Task: estimate the r²SCAN + T-matrix and Boltzmann transport result for V on In's site in ZnInGaO4 [R3m] (ordered model, charge +1, 1 unpaired electron, no free-carrier scattering, averaged over directions) (remark: this method missed its lab check on dopants that give free carriers; the defect's scattering is probably a little low; leaves out scattering by the defect's spin or reorientation; the change in the bonds probably reaches beyond the atoms calculated; the real, disordered material conducts heat much less well).
Answer: defect concentration at which κ_latt(300 K) is 10% below its defect-free value 5.2e+19 per cm³

Task: estimate the HSE06 (partly with r²SCAN force constants) + T-matrix and Boltzmann transport result for the point defect S_O in rutile SnO₂ (direction-averaged value for charge-neutral defects) (remark: the same calculation in r2SCAN missed its lab check).
Answer: defect concentration at which κ_latt(300 K) is 10% below its defect-free value 3.2e+19 per cm³ and defect concentration at which κ_latt(300 K) is 50% below its defect-free value 5.2e+20 per cm³